Relaxed structures from a DFT study of the reaction O-H* + TiI4 → O-TiI3* + HI (first ligand exchange) on hydroxylated anatase TiO2(001), with 4.7 terminal OH per nm²

They can include metastable forms and reference structures, such as a clean host or a free molecule. Learned potentials proposed many of the starting structures, and made any amorphous part.

A slab (H12I4O78Ti37), relaxed in r2SCAN+rVV10 with the first 63 atoms held:
131
Lattice="11.3252 0 0 0 11.3252 0 0 0 27.5" pbc="T T F"
H 8.209 0.358 6
H 1.219 0.565 6.51
H 5.074 3.08 6.616
O 7.602 0.597 6.709
H 11.316 2.146 6.725
O 0.296 0.587 6.818
O 3.492 0.589 6.821
H 3.692 1.567 6.768
H 7.426 2.144 6.76
O 11.254 3.138 6.788
O 4.137 3.077 6.883
O 7.269 3.125 6.881
O 0.017 5.879 7.621
O 3.733 5.895 7.627
O 7.56 5.909 7.598
O 11.28 9.149 7.622
O 3.805 9.166 7.598
O 7.571 9.197 7.658
Ti 11.31 4.165 8.206
Ti 3.755 10.856 8.22
Ti 7.536 10.867 8.233
Ti 3.772 4.221 8.28
Ti 7.527 4.213 8.252
Ti 11.322 10.812 8.269
Ti -0.001 7.499 8.414
Ti 3.772 7.538 8.405
Ti 7.549 7.511 8.417
O 5.666 11.151 8.643
O 1.909 3.917 8.657
O 9.411 4.004 8.693
O 9.453 11.131 8.65
O 5.644 4.198 8.778
O 5.663 7.532 8.775
O 9.434 7.519 8.785
O 1.884 7.566 8.78
O 1.871 10.9 8.752
O 3.765 3.738 10.233
O 7.541 3.722 10.218
O 11.323 3.737 10.187
O 7.551 11.246 10.197
O 11.315 11.25 10.237
O 3.781 11.277 10.204
O 3.774 7.502 10.328
O 7.546 7.479 10.333
O 11.324 7.494 10.337
Ti 1.874 3.714 10.639
Ti 9.431 3.734 10.633
Ti 5.655 11.305 10.639
Ti 9.438 11.298 10.65
Ti 5.659 3.75 10.664
Ti 1.887 7.501 10.727
Ti 5.658 7.518 10.728
Ti 9.437 7.509 10.728
Ti 1.89 11.271 10.658
O 1.876 1.839 11.058
O 5.665 1.846 11.059
O 9.434 1.844 11.06
O 1.883 5.615 11.093
O 5.657 5.631 11.125
O 9.435 5.617 11.103
O 1.894 9.389 11.119
O 5.66 9.404 11.093
O 9.427 9.398 11.096
O 1.916 11.288 12.649
O 5.655 11.297 12.618
O 9.407 11.294 12.631
O 1.859 3.72 12.668
O 5.661 3.727 12.693
O 9.452 3.724 12.677
O 1.899 7.501 12.694
O 5.658 7.525 12.696
O 9.422 7.511 12.691
Ti 1.903 9.408 13.033
Ti 5.659 9.417 13.031
Ti 9.416 9.415 13.022
Ti 5.657 1.841 13.104
Ti 1.904 1.855 13.084
Ti 9.411 1.863 13.083
Ti 1.889 5.597 13.122
Ti 5.66 5.597 13.124
Ti 9.43 5.599 13.124
O 3.779 9.433 13.435
O 7.54 9.44 13.428
O 11.322 9.413 13.395
O 11.32 1.73 13.475
O 3.759 1.837 13.529
O 7.558 1.831 13.529
O 11.321 5.626 13.543
O 3.771 5.619 13.552
O 7.548 5.626 13.552
O 5.658 1.568 15.016
O 1.882 9.411 14.979
O 9.435 9.422 14.966
O 5.66 9.466 14.991
O 1.845 1.749 15.07
O 9.471 1.748 15.071
O 1.881 5.794 15.088
O 5.66 5.819 15.085
O 9.437 5.794 15.09
Ti 11.32 9.397 15.287
Ti 7.547 9.456 15.35
Ti 11.32 1.406 15.399
Ti 3.773 9.453 15.354
Ti 3.775 1.463 15.527
Ti 7.541 1.462 15.527
Ti 11.321 6.044 15.527
Ti 3.78 6.081 15.541
Ti 7.539 6.083 15.542
O 11.316 7.741 16.021
O 11.321 11.087 16.011
O 3.776 7.765 16.081
O 7.548 7.768 16.078
O 3.716 11.078 16.136
O 7.601 11.078 16.137
O 3.823 2.534 16.894
O 7.493 2.535 16.891
O 11.319 2.404 17.106
H 3.837 3.517 17.08
H 7.481 3.518 17.079
O 3.8 5.089 17.066
O 7.521 5.093 17.068
O 11.324 5.174 17.132
H 0.779 2.642 17.668
H 10.534 2.64 17.669
H 3.397 5.445 17.883
H 7.926 5.447 17.884
Ti 0.002 5.451 18.878
I 1.894 7.322 19.223
I 9.43 7.32 19.224
I 1.868 3.58 19.646
I 9.467 3.583 19.661

A slab (H12I4O78Ti37), relaxed in r2SCAN+rVV10 with the first 63 atoms held:
131
Lattice="11.3252 0 0 0 11.3252 0 0 0 27.5" pbc="T T F"
H 8.209 0.358 6
H 1.219 0.565 6.51
H 5.074 3.08 6.616
O 7.602 0.597 6.709
H 11.316 2.146 6.725
O 0.296 0.587 6.818
O 3.492 0.589 6.821
H 3.692 1.567 6.768
H 7.426 2.144 6.76
O 11.254 3.138 6.788
O 4.137 3.077 6.883
O 7.269 3.125 6.881
O 0.017 5.879 7.621
O 3.733 5.895 7.627
O 7.56 5.909 7.598
O 11.28 9.149 7.622
O 3.805 9.166 7.598
O 7.571 9.197 7.658
Ti 11.31 4.165 8.206
Ti 3.755 10.856 8.22
Ti 7.536 10.867 8.233
Ti 3.772 4.221 8.28
Ti 7.527 4.213 8.252
Ti 11.322 10.812 8.269
Ti -0.001 7.499 8.414
Ti 3.772 7.538 8.405
Ti 7.549 7.511 8.417
O 5.666 11.151 8.643
O 1.909 3.917 8.657
O 9.411 4.004 8.693
O 9.453 11.131 8.65
O 5.644 4.198 8.778
O 5.663 7.532 8.775
O 9.434 7.519 8.785
O 1.884 7.566 8.78
O 1.871 10.9 8.752
O 3.765 3.738 10.233
O 7.541 3.722 10.218
O 11.323 3.737 10.187
O 7.551 11.246 10.197
O 11.315 11.25 10.237
O 3.781 11.277 10.204
O 3.774 7.502 10.328
O 7.546 7.479 10.333
O 11.324 7.494 10.337
Ti 1.874 3.714 10.639
Ti 9.431 3.734 10.633
Ti 5.655 11.305 10.639
Ti 9.438 11.298 10.65
Ti 5.659 3.75 10.664
Ti 1.887 7.501 10.727
Ti 5.658 7.518 10.728
Ti 9.437 7.509 10.728
Ti 1.89 11.271 10.658
O 1.876 1.839 11.058
O 5.665 1.846 11.059
O 9.434 1.844 11.06
O 1.883 5.615 11.093
O 5.657 5.631 11.125
O 9.435 5.617 11.103
O 1.894 9.389 11.119
O 5.66 9.404 11.093
O 9.427 9.398 11.096
O 1.911 11.288 12.649
O 5.654 11.296 12.618
O 9.405 11.291 12.626
O 1.859 3.724 12.667
O 5.663 3.729 12.691
O 9.451 3.724 12.678
O 1.895 7.504 12.694
O 5.657 7.524 12.697
O 9.431 7.511 12.695
Ti 1.899 9.41 13.035
Ti 5.658 9.417 13.032
Ti 9.417 9.414 13.025
Ti 5.653 1.841 13.101
Ti 1.905 1.856 13.083
Ti 9.404 1.855 13.084
Ti 1.899 5.599 13.119
Ti 5.664 5.596 13.124
Ti 9.43 5.591 13.123
O 3.775 9.439 13.438
O 7.541 9.438 13.429
O 11.322 9.431 13.411
O 11.318 1.743 13.485
O 3.759 1.841 13.523
O 7.548 1.835 13.519
O 3.776 5.622 13.548
O 11.324 5.632 13.548
O 7.553 5.635 13.553
O 5.652 1.568 15.014
O 9.454 1.688 15.044
O 1.877 9.405 14.989
O 9.435 9.442 14.971
O 5.66 9.457 14.99
O 1.849 1.749 15.055
O 9.444 5.742 15.103
O 1.887 5.799 15.079
O 5.664 5.792 15.091
Ti 11.32 9.413 15.302
Ti 11.319 1.417 15.404
Ti 7.545 9.448 15.352
Ti 3.773 9.452 15.355
Ti 7.534 1.447 15.519
Ti 3.77 1.464 15.529
Ti 11.324 6.038 15.512
Ti 3.786 6.071 15.544
Ti 7.543 6.062 15.55
O 11.282 7.731 15.994
O 11.32 11.108 16.045
O 3.794 7.755 16.067
O 7.56 7.751 16.069
O 3.719 11.076 16.132
O 7.581 11.065 16.143
O 3.818 2.529 16.898
O 7.513 2.525 16.879
O 11.304 2.545 17.019
H 0.184 3.53 17.016
H 3.821 3.511 17.088
H 7.505 3.504 17.083
O 0.11 5.109 17.117
O 3.776 5.085 17.075
O 7.523 5.08 17.082
H 10.666 2.464 17.779
H 3.395 5.425 17.905
H 7.932 5.437 17.896
Ti 0.089 5.544 18.886
I 1.805 7.615 18.993
I 9.396 7.291 19.226
I 9.591 3.589 19.662
I 1.953 3.996 19.973

A slab (H12I4O78Ti37), relaxed in r2SCAN+rVV10 with the first 63 atoms held:
131
Lattice="11.3252 0 0 0 11.3252 0 0 0 27.5" pbc="T T F"
H 8.209 0.358 6
H 1.219 0.565 6.51
H 5.074 3.08 6.616
O 7.602 0.597 6.709
H 11.316 2.146 6.725
O 0.296 0.587 6.818
O 3.492 0.589 6.821
H 3.692 1.567 6.768
H 7.426 2.144 6.76
O 11.254 3.138 6.788
O 4.137 3.077 6.883
O 7.269 3.125 6.881
O 0.017 5.879 7.621
O 3.733 5.895 7.627
O 7.56 5.909 7.598
O 11.28 9.149 7.622
O 3.805 9.166 7.598
O 7.571 9.197 7.658
Ti 11.31 4.165 8.206
Ti 3.755 10.856 8.22
Ti 7.536 10.867 8.233
Ti 3.772 4.221 8.28
Ti 7.527 4.213 8.252
Ti 11.322 10.812 8.269
Ti -0.001 7.499 8.414
Ti 3.772 7.538 8.405
Ti 7.549 7.511 8.417
O 5.666 11.151 8.643
O 1.909 3.917 8.657
O 9.411 4.004 8.693
O 9.453 11.131 8.65
O 5.644 4.198 8.778
O 5.663 7.532 8.775
O 9.434 7.519 8.785
O 1.884 7.566 8.78
O 1.871 10.9 8.752
O 3.765 3.738 10.233
O 7.541 3.722 10.218
O 11.323 3.737 10.187
O 7.551 11.246 10.197
O 11.315 11.25 10.237
O 3.781 11.277 10.204
O 3.774 7.502 10.328
O 7.546 7.479 10.333
O 11.324 7.494 10.337
Ti 1.874 3.714 10.639
Ti 9.431 3.734 10.633
Ti 5.655 11.305 10.639
Ti 9.438 11.298 10.65
Ti 5.659 3.75 10.664
Ti 1.887 7.501 10.727
Ti 5.658 7.518 10.728
Ti 9.437 7.509 10.728
Ti 1.89 11.271 10.658
O 1.876 1.839 11.058
O 5.665 1.846 11.059
O 9.434 1.844 11.06
O 1.883 5.615 11.093
O 5.657 5.631 11.125
O 9.435 5.617 11.103
O 1.894 9.389 11.119
O 5.66 9.404 11.093
O 9.427 9.398 11.096
O 1.921 11.287 12.643
O 5.67 11.298 12.626
O 9.4 11.29 12.632
O 1.862 3.712 12.669
O 5.663 3.726 12.692
O 9.448 3.722 12.677
O 1.889 7.502 12.699
O 5.642 7.526 12.69
O 9.44 7.511 12.687
Ti 1.903 9.403 13.036
Ti 5.66 9.419 13.032
Ti 9.422 9.413 13.024
Ti 1.919 1.844 13.088
Ti 5.672 1.851 13.103
Ti 9.411 1.862 13.082
Ti 1.885 5.587 13.119
Ti 5.646 5.606 13.124
Ti 9.42 5.601 13.121
O 3.778 9.424 13.437
O 7.544 9.379 13.429
O 11.324 9.423 13.411
O 11.32 1.73 13.489
O 3.782 1.826 13.535
O 7.559 1.814 13.528
O 3.755 5.606 13.544
O 7.541 5.617 13.546
O 11.321 5.612 13.545
O 9.44 9.447 14.975
O 1.883 9.475 14.984
O 5.662 9.502 14.987
O 1.864 1.711 15.052
O 5.69 1.656 15.056
O 9.455 1.763 15.067
O 1.871 5.783 15.092
O 9.441 5.85 15.06
O 5.633 5.889 15.053
Ti 7.547 9.421 15.349
Ti 11.323 9.428 15.305
Ti 11.323 1.425 15.407
Ti 3.775 9.472 15.358
Ti 7.549 1.448 15.542
Ti 3.783 1.48 15.54
Ti 3.773 6.098 15.537
Ti 7.534 6.078 15.53
Ti 11.316 6.061 15.507
O 0.027 7.758 16.004
O 3.751 7.788 16.077
O 7.524 7.805 16.108
O 3.754 11.099 16.149
O 7.614 11.108 16.115
O 11.315 11.123 16.059
O 3.796 2.548 16.907
O 7.488 5.047 16.924
O 7.569 2.485 17.044
O 11.304 2.548 17.015
H 11.128 3.54 16.991
H 3.805 3.532 17.091
H 7.463 4.06 17.066
O 3.804 5.105 17.057
O 11.203 5.106 17.089
H 0.605 2.469 17.794
H 8.067 2.318 17.86
H 3.409 5.481 17.873
Ti 11.197 5.506 18.87
I 9.549 7.56 19.067
I 1.952 7.201 19.214
I 1.702 3.519 19.623
I 9.323 3.875 19.886

A slab (H12I4O78Ti37), relaxed in r2SCAN+rVV10 with the first 63 atoms held:
131
Lattice="11.3252 0 0 0 11.3252 0 0 0 27.5" pbc="T T F"
H 8.209 0.358 6
H 1.219 0.565 6.51
H 5.074 3.08 6.616
O 7.602 0.597 6.709
H 11.316 2.146 6.725
O 0.296 0.587 6.818
O 3.492 0.589 6.821
H 3.692 1.567 6.768
H 7.426 2.144 6.76
O 11.254 3.138 6.788
O 4.137 3.077 6.883
O 7.269 3.125 6.881
O 0.017 5.879 7.621
O 3.733 5.895 7.627
O 7.56 5.909 7.598
O 11.28 9.149 7.622
O 3.805 9.166 7.598
O 7.571 9.197 7.658
Ti 11.31 4.165 8.206
Ti 3.755 10.856 8.22
Ti 7.536 10.867 8.233
Ti 3.772 4.221 8.28
Ti 7.527 4.213 8.252
Ti 11.322 10.812 8.269
Ti -0.001 7.499 8.414
Ti 3.772 7.538 8.405
Ti 7.549 7.511 8.417
O 9.453 11.131 8.65
O 5.666 11.151 8.643
O 1.91 3.917 8.657
O 9.411 4.004 8.693
O 5.644 4.198 8.778
O 5.663 7.532 8.775
O 9.434 7.519 8.785
O 1.884 7.566 8.78
O 1.871 10.9 8.752
O 3.765 3.738 10.233
O 7.541 3.722 10.218
O 11.323 3.737 10.187
O 7.551 11.246 10.197
O 11.315 11.25 10.237
O 3.781 11.277 10.204
O 3.774 7.502 10.328
O 7.546 7.479 10.333
O 11.324 7.494 10.337
Ti 1.874 3.714 10.639
Ti 9.431 3.734 10.633
Ti 5.655 11.305 10.639
Ti 9.438 11.298 10.65
Ti 5.659 3.75 10.664
Ti 1.887 7.501 10.727
Ti 5.658 7.518 10.728
Ti 9.437 7.51 10.728
Ti 1.89 11.271 10.658
O 1.876 1.839 11.058
O 5.665 1.846 11.06
O 9.434 1.844 11.06
O 1.883 5.615 11.093
O 5.657 5.632 11.125
O 9.435 5.617 11.103
O 1.894 9.389 11.119
O 5.66 9.404 11.093
O 9.427 9.398 11.096
O 5.623 11.301 12.624
O 9.471 11.291 12.623
O 1.887 3.728 12.671
O 5.616 3.726 12.668
O 9.474 3.718 12.661
O 1.885 7.512 12.677
O 5.695 7.521 12.709
O 9.398 7.507 12.708
O 1.887 11.282 12.652
Ti 1.889 9.409 13.049
Ti 5.703 9.414 13.049
Ti 9.386 9.405 13.05
Ti 5.6 1.844 13.067
Ti 9.493 1.84 13.067
Ti 1.892 1.853 13.085
Ti 1.885 5.613 13.098
Ti 5.654 5.588 13.108
Ti 9.44 5.574 13.114
O 7.546 1.814 13.44
O 3.78 9.406 13.445
O 11.31 9.38 13.445
O 7.547 9.519 13.444
O 0.02 1.789 13.494
O 3.755 1.798 13.515
O 7.54 5.562 13.503
O 11.32 5.643 13.529
O 3.779 5.668 13.516
O 9.469 1.735 15.014
O 5.649 1.811 15.032
O 1.898 5.926 15.019
O 1.882 9.412 15.011
O 5.681 9.51 15.003
O 9.414 9.52 15.017
O 1.871 1.732 15.059
O 5.632 5.604 15.124
O 9.447 5.602 15.108
Ti 7.526 1.699 15.32
Ti 3.784 9.442 15.342
Ti 11.305 9.403 15.332
Ti 0.009 1.437 15.501
Ti 3.76 1.478 15.545
Ti 7.547 5.906 15.457
Ti 0.006 6.035 15.509
Ti 3.786 6.065 15.493
O 7.58 7.603 15.52
Ti 7.54 9.557 15.47
O 7.554 0.01 15.96
O 11.247 7.749 16.07
O 3.845 7.754 16.06
O 0.015 11.107 16.091
O 3.765 11.097 16.11
O 7.704 3.428 16.164
H 8.615 3.491 16.492
O 3.787 2.471 16.99
O 11.25 2.485 17.025
O 0.214 5.043 16.967
O 3.475 5.033 16.994
H 3.743 3.463 17.074
H 0.106 4.06 17.082
H 2.562 5.091 17.322
O 7.42 5.72 17.481
H 7.246 4.759 17.556
H 11.124 2.105 17.901
I 7.265 9.043 18.253
Ti 8.132 6.369 19.166
I 10.438 7.412 19.61
I 8.878 3.86 19.672
I 6.52 6.627 21.133

A slab (H11I3O78Ti37), relaxed in r2SCAN+rVV10 with the first 63 atoms held:
129
Lattice="11.3252 0 0 0 11.3252 0 0 0 27.5" pbc="T T F"
H 8.209 0.358 6
H 1.219 0.565 6.51
H 5.074 3.08 6.616
O 7.602 0.597 6.709
H 11.316 2.146 6.725
O 0.296 0.587 6.818
O 3.492 0.589 6.821
H 3.692 1.567 6.768
H 7.426 2.144 6.76
O 11.254 3.138 6.788
O 4.137 3.077 6.883
O 7.269 3.125 6.881
O 0.017 5.879 7.621
O 3.733 5.895 7.627
O 7.56 5.909 7.598
O 11.28 9.149 7.622
O 3.805 9.166 7.598
O 7.571 9.197 7.658
Ti 11.31 4.165 8.206
Ti 3.755 10.856 8.22
Ti 7.536 10.867 8.233
Ti 3.772 4.221 8.28
Ti 7.527 4.213 8.252
Ti 11.322 10.812 8.269
Ti -0.001 7.499 8.414
Ti 3.772 7.538 8.405
Ti 7.549 7.511 8.417
O 5.666 11.151 8.643
O 1.909 3.917 8.657
O 9.411 4.004 8.693
O 9.453 11.131 8.65
O 5.644 4.198 8.778
O 5.663 7.532 8.775
O 9.434 7.519 8.785
O 1.884 7.566 8.78
O 1.871 10.9 8.752
O 3.765 3.738 10.233
O 7.541 3.722 10.218
O 11.323 3.737 10.187
O 7.551 11.246 10.197
O 11.315 11.25 10.237
O 3.781 11.277 10.204
O 3.774 7.502 10.328
O 7.546 7.479 10.333
O 11.324 7.494 10.337
Ti 1.874 3.714 10.639
Ti 9.431 3.734 10.633
Ti 5.655 11.305 10.639
Ti 9.438 11.298 10.65
Ti 5.659 3.75 10.664
Ti 1.887 7.501 10.727
Ti 5.658 7.518 10.728
Ti 9.437 7.509 10.728
Ti 1.89 11.271 10.658
O 1.876 1.839 11.058
O 5.665 1.846 11.059
O 9.434 1.844 11.06
O 1.883 5.615 11.093
O 5.657 5.631 11.125
O 9.435 5.617 11.103
O 1.894 9.389 11.119
O 5.66 9.404 11.093
O 9.427 9.398 11.096
O 1.907 11.286 12.638
O 5.667 11.296 12.63
O 9.404 11.29 12.623
O 1.868 3.722 12.667
O 5.657 3.74 12.695
O 9.446 3.729 12.678
O 1.879 7.499 12.702
O 5.654 7.531 12.668
O 9.448 7.506 12.698
Ti 1.896 9.401 13.04
Ti 5.66 9.425 13.031
Ti 9.428 9.409 13.029
Ti 1.9 1.832 13.096
Ti 9.411 1.845 13.089
Ti 5.655 1.861 13.096
Ti 1.883 5.574 13.111
Ti 5.657 5.625 13.109
Ti 9.438 5.582 13.126
O 3.777 9.428 13.437
O 7.546 9.396 13.433
O 11.323 9.472 13.419
O 3.777 1.847 13.523
O 7.542 1.848 13.516
O 11.313 1.833 13.51
O 3.754 5.627 13.539
O 7.558 5.621 13.551
O 0.005 5.651 13.57
O 1.879 1.554 15.013
O 5.672 1.6 15.04
O 9.416 1.554 15.023
O 5.644 6.05 14.993
O 1.88 9.405 14.987
O 5.664 9.362 14.99
O 9.44 9.415 14.979
O 1.89 5.683 15.141
O 9.447 5.712 15.124
Ti 11.324 9.459 15.321
Ti 11.316 1.472 15.448
Ti 3.777 9.401 15.362
Ti 7.548 9.366 15.355
Ti 3.769 1.395 15.516
Ti 7.534 1.37 15.5
Ti 0.003 6.021 15.539
Ti 7.534 6.045 15.519
Ti 3.77 6.069 15.507
O 11.322 7.707 16.003
O 3.703 7.741 16.132
O 7.61 7.743 16.149
O 7.544 11.031 16.123
O 0.005 11.091 16.092
O 3.785 11.018 16.152
O 11.304 2.841 16.624
O 3.739 2.451 16.898
O 4.165 4.977 16.928
O 7.211 4.962 16.875
O 7.584 2.444 16.979
H 3.822 3.441 17.004
H 7.376 3.98 17.003
H 5.103 4.994 17.198
O 11.319 5.289 17.324
H 8.085 2.122 17.757
H 11.093 5.99 17.958
Ti 11.084 3.475 18.313
I 9.989 1.186 19.181
I 1.928 3.514 19.653
I 9.308 4.918 19.698

A slab (H11I3O78Ti37), relaxed in r2SCAN+rVV10 with the first 63 atoms held:
129
Lattice="11.3252 0 0 0 11.3252 0 0 0 27.5" pbc="T T F"
H 8.209 0.358 6
H 1.219 0.565 6.51
H 5.074 3.08 6.616
O 7.602 0.597 6.709
H 11.316 2.146 6.725
O 0.296 0.587 6.818
O 3.492 0.589 6.821
H 3.692 1.567 6.768
H 7.426 2.144 6.76
O 11.254 3.138 6.788
O 4.137 3.077 6.883
O 7.269 3.125 6.881
O 0.017 5.879 7.621
O 3.733 5.895 7.627
O 7.56 5.909 7.598
O 11.28 9.149 7.622
O 3.805 9.166 7.598
O 7.571 9.197 7.658
Ti 11.31 4.165 8.206
Ti 3.755 10.856 8.22
Ti 7.536 10.867 8.233
Ti 3.772 4.221 8.28
Ti 7.527 4.213 8.252
Ti 11.322 10.812 8.269
Ti -0.001 7.499 8.414
Ti 3.772 7.538 8.405
Ti 7.549 7.511 8.417
O 5.666 11.151 8.643
O 1.909 3.917 8.657
O 9.411 4.004 8.693
O 9.453 11.131 8.65
O 5.644 4.198 8.778
O 5.663 7.532 8.775
O 9.434 7.519 8.785
O 1.884 7.566 8.78
O 1.871 10.9 8.752
O 3.765 3.738 10.233
O 7.541 3.722 10.218
O 11.323 3.737 10.187
O 7.551 11.246 10.197
O 11.315 11.25 10.237
O 3.781 11.277 10.204
O 3.774 7.502 10.328
O 7.546 7.479 10.333
O 11.324 7.494 10.337
Ti 1.874 3.714 10.639
Ti 9.431 3.734 10.633
Ti 5.655 11.305 10.639
Ti 9.438 11.298 10.65
Ti 5.659 3.75 10.664
Ti 1.887 7.501 10.727
Ti 5.658 7.518 10.728
Ti 9.437 7.509 10.728
Ti 1.89 11.271 10.658
O 1.876 1.839 11.058
O 5.665 1.846 11.059
O 9.434 1.844 11.06
O 1.883 5.615 11.093
O 5.657 5.631 11.125
O 9.435 5.617 11.103
O 1.894 9.389 11.119
O 5.66 9.404 11.093
O 9.427 9.398 11.096
O 5.663 11.294 12.622
O 9.435 11.289 12.639
O 1.87 3.717 12.669
O 5.66 3.723 12.694
O 9.44 3.723 12.679
O 1.911 7.503 12.684
O 5.65 7.526 12.687
O 9.416 7.508 12.679
O 1.877 11.289 12.655
Ti 1.893 9.409 13.037
Ti 5.66 9.418 13.031
Ti 9.424 9.413 13.027
Ti 5.656 1.843 13.104
Ti 1.881 1.852 13.109
Ti 9.428 1.862 13.103
Ti 1.906 5.596 13.101
Ti 5.657 5.6 13.111
Ti 9.415 5.6 13.109
O 3.774 9.43 13.435
O 7.544 9.392 13.432
O 11.321 9.35 13.42
O 3.761 1.821 13.542
O 7.556 1.811 13.526
O 11.316 1.793 13.539
O 0.001 5.619 13.525
O 3.773 5.602 13.529
O 7.54 5.604 13.547
O 5.673 1.585 15.033
O 1.9 5.889 15.046
O 5.64 5.923 15.047
O 9.438 5.895 15.043
O 1.879 9.431 14.987
O 9.439 9.41 14.979
O 5.661 9.464 14.989
O 1.853 1.723 15.087
O 9.442 1.719 15.084
Ti 11.321 9.356 15.321
Ti 7.547 9.397 15.356
Ti 3.773 9.454 15.355
Ti 3.771 1.446 15.536
Ti 7.54 1.404 15.517
Ti 11.321 1.435 15.515
Ti 11.322 6.013 15.453
Ti 3.783 6.122 15.505
Ti 7.54 6.075 15.524
O 11.308 11.086 16.034
O 0.015 7.717 16.088
O 3.751 7.792 16.123
O 7.541 7.789 16.149
O 7.608 11.069 16.13
O 3.734 11.069 16.157
O 0.032 4.681 16.682
O 3.857 2.491 16.928
O 7.503 4.997 16.888
O 7.467 2.461 16.997
H 3.899 3.484 17.01
H 7.426 4.003 16.993
O 3.803 5.057 16.984
O 11.242 2.22 17.285
H 7.893 2.227 17.849
H 3.258 5.224 17.772
H 11.014 1.515 17.916
Ti 11.057 4.019 18.326
I 9.919 6.172 19.258
I 1.929 3.976 19.686
I 9.403 2.393 19.819

A slab (H11I3O78Ti37), relaxed in r2SCAN+rVV10 with the first 63 atoms held:
129
Lattice="11.3252 0 0 0 11.3252 0 0 0 27.5" pbc="T T F"
H 8.209 0.358 6
H 1.219 0.565 6.51
H 5.074 3.08 6.616
O 7.602 0.597 6.709
H 11.316 2.146 6.725
O 0.296 0.587 6.818
O 3.492 0.589 6.821
H 3.692 1.567 6.768
H 7.426 2.144 6.76
O 11.254 3.138 6.788
O 4.137 3.077 6.883
O 7.269 3.125 6.881
O 0.017 5.879 7.621
O 3.733 5.895 7.627
O 7.56 5.909 7.598
O 11.28 9.149 7.622
O 3.805 9.166 7.598
O 7.571 9.197 7.658
Ti 11.31 4.165 8.206
Ti 3.755 10.856 8.22
Ti 7.536 10.867 8.233
Ti 3.772 4.221 8.28
Ti 7.527 4.213 8.252
Ti 11.322 10.812 8.269
Ti -0.001 7.499 8.414
Ti 3.772 7.538 8.405
Ti 7.549 7.511 8.417
O 5.666 11.151 8.643
O 1.909 3.917 8.657
O 9.411 4.004 8.693
O 9.453 11.131 8.65
O 5.644 4.198 8.778
O 5.663 7.532 8.775
O 9.434 7.519 8.785
O 1.884 7.566 8.78
O 1.871 10.9 8.752
O 3.765 3.738 10.233
O 7.541 3.722 10.218
O 11.323 3.737 10.187
O 7.551 11.246 10.197
O 11.315 11.25 10.237
O 3.781 11.277 10.204
O 3.774 7.502 10.328
O 7.546 7.479 10.333
O 11.324 7.494 10.337
Ti 1.874 3.714 10.639
Ti 9.431 3.734 10.633
Ti 5.655 11.305 10.639
Ti 9.438 11.298 10.65
Ti 5.659 3.75 10.664
Ti 1.887 7.501 10.727
Ti 5.658 7.518 10.728
Ti 9.437 7.509 10.728
Ti 1.89 11.271 10.658
O 1.876 1.839 11.058
O 5.665 1.846 11.059
O 9.434 1.844 11.06
O 1.883 5.615 11.093
O 5.657 5.631 11.125
O 9.435 5.617 11.103
O 1.894 9.389 11.119
O 5.66 9.404 11.093
O 9.427 9.398 11.096
O 5.654 11.296 12.627
O 9.434 11.291 12.638
O 1.872 3.712 12.669
O 5.659 3.719 12.694
O 9.44 3.716 12.679
O 1.906 7.5 12.682
O 5.661 7.528 12.679
O 9.414 7.509 12.679
O 1.884 11.286 12.655
Ti 1.894 9.405 13.038
Ti 5.66 9.42 13.03
Ti 9.424 9.412 13.027
Ti 1.878 1.853 13.102
Ti 5.653 1.853 13.099
Ti 9.426 1.861 13.105
Ti 1.908 5.598 13.107
Ti 5.663 5.611 13.117
Ti 9.416 5.599 13.109
O 11.321 9.338 13.419
O 3.775 9.377 13.436
O 7.544 9.384 13.433
O 3.76 1.8 13.537
O 7.548 1.797 13.536
O 11.32 1.778 13.541
O 3.777 5.579 13.538
O 7.548 5.582 13.542
O 11.323 5.599 13.525
O 1.888 5.926 15.03
O 9.439 5.929 15.035
O 5.663 6.017 15.012
O 1.878 9.459 14.986
O 5.66 9.516 14.988
O 9.439 9.457 14.977
O 5.651 1.672 15.064
O 9.443 1.745 15.091
O 1.866 1.754 15.1
Ti 11.32 9.365 15.32
Ti 0 6.019 15.45
Ti 3.774 9.434 15.355
Ti 7.546 9.431 15.356
Ti 3.772 1.449 15.526
Ti 7.539 1.443 15.527
Ti 11.322 1.446 15.517
Ti 3.785 6.121 15.509
Ti 7.542 6.113 15.514
O 11.315 11.104 16.034
O 0.006 7.732 16.082
O 3.765 7.835 16.149
O 7.556 7.832 16.149
O 3.717 11.116 16.129
O 7.595 11.111 16.134
O 0.016 4.666 16.659
O 7.497 5.042 16.881
O 3.846 5.065 16.886
O 3.815 2.512 17.015
O 7.474 2.505 17.004
H 7.425 4.048 16.992
H 3.896 4.072 16.989
O 11.269 2.209 17.299
H 3.26 2.371 17.8
H 11.018 1.51 17.926
H 7.912 2.28 17.853
Ti 11.089 4.021 18.318
I 10.037 6.193 19.294
I 1.973 3.882 19.653
I 9.392 2.429 19.805
